DFT results

compound	case	functional	remark	O-H stretching frequency in the harmonic approximation [cm⁻¹]	d(O–H) [Å]	Bader charge on H [e]
interstitial H in a non-crystalline In-Sn-Zn mixed oxide (In:Sn:Zn = 1:1:1 by moles of metal)	q = -1, O–H group with O–Zn = 1.97 Å, O–In = 2.23, 2.28 Å, H···O = 1.66 Å to the next O	r2SCAN	a learned potential made the glass; this method's wavenumbers just missed their lab check	3028	0.998	0.62
interstitial H in amorphous In-Ga-Sn oxide (In:Ga:Sn = 1:1:1)	charge -1, as a hydroxyl whose O is bonded to Ga at 2.04 Å, In at 2.09 Å, In at 2.64 Å, with the next O 1.45 Å from H	r2SCAN	a learned potential made the glass; this method's wavenumbers just missed their lab check	2796	1.008	0.62
interstitial H in amorphous In-Sn-Zn oxide (In:Sn:Zn = 4:1:1)	charge +1, as a hydroxyl whose O is bonded to In at 2.10 Å, In at 2.14 Å, with the next O 1.72 Å from H	r2SCAN	a learned potential made the glass; this method's wavenumbers just missed their lab check	3268	0.986	0.61
interstitial H in amorphous In-Al-O with an In/Al atomic ratio of 2/1	charge -1, H bonded to an O whose In neighbours lie at 2.16, 2.19, 2.39 Å, next O at 2.03 Å from the H	r2SCAN	a learned potential made the glass; this method's wavenumbers just missed their lab check	3522	0.977	0.59
H_i in amorphous InGaZnO4 with a low mass density of 5.53 g/cm³	charge state +1, hydroxyl group, O–Zn bonds 1.96 and 2.40 Å, O–Ga bond 2.10 Å, nearest H···O contact 2.2 Å	r2SCAN	a learned potential made the glass; this method's wavenumbers just missed their lab check	3603	0.973	0.58
interstitial H in amorphous In-Ti-O with an In/Ti atomic ratio of 5/1	+1 charge state, OH with O bonded to Ti×2 (2.00/2.13 Å) and In (2.42 Å), d(H···O) = 1.46 Å to the next O	r2SCAN	a learned potential made the glass; this method's wavenumbers just missed their lab check	2468	1.026	0.61
interstitial H in amorphous Sn-Zn-O with an Sn/Zn atomic ratio of 1/2	charge state -1, hydroxyl group, O–Zn bonds 2.04 and 2.20 Å, O–Sn bond 2.14 Å, nearest H···O contact 1.66 Å	r2SCAN	a learned potential made the glass; this method's wavenumbers just missed their lab check	3154	0.996	0.63
interstitial H in amorphous In-Sn-O with an In/Sn atomic ratio of 9/1	charge +1, H bonded to an O whose In neighbours lie at 2.17, 2.31, 2.43 Å, next O at 2.25 Å from the H	r2SCAN	a learned potential made the glass; this method's wavenumbers just missed their lab check	3657	0.971	0.57
interstitial H in a non-crystalline In-Al-Zn mixed oxide (In:Al:Zn = 3:1:2 by moles of metal)	charge +1, H bonded to an O whose In neighbours lie at 2.14, 2.21, 2.57 Å, next O at 1.47 Å from the H	r2SCAN	a learned potential made the glass; this method's wavenumbers just missed their lab check	2328	1.040	0.63
interstitial H in amorphous In-La-O with an In/La atomic ratio of 5/1	-1 charge state, OH with O bonded to In×2 (2.21/2.27 Å) and La (3.05 Å), d(H···O) = 1.92 Å to the next O	r2SCAN	a learned potential made the glass; this method's wavenumbers just missed their lab check	3427	0.980	0.58
interstitial H in amorphous In-Mg oxide (In:Mg = 5:1)	charge +1, as a hydroxyl whose O is bonded to Mg at 2.12 Å, In at 2.17 Å, In at 2.28 Å, with the next O 2.31 Å from H	r2SCAN	a learned potential made the glass; this method's wavenumbers just missed their lab check	3656	0.971	0.59
interstitial H in amorphous In-Hf-Zn oxide (In:Hf:Zn = 3:1:2)	charge -1, as a hydroxyl whose O is bonded to In at 2.16 Å, Zn at 2.21 Å, In at 2.26 Å, with the next O 2.31 Å from H	r2SCAN	a learned potential made the glass; this method's wavenumbers just missed their lab check	3659	0.971	0.58
interstitial H in a non-crystalline In-W-Zn mixed oxide (In:W:Zn = 3:1:2 by moles of metal)	-1 charge state, OH with O bonded to Zn×2 (1.99/2.02 Å) and In (2.26 Å), d(H···O) = 1.97 Å to the next O	r2SCAN	a learned potential made the glass; this method's wavenumbers just missed their lab check	3528	0.974	0.61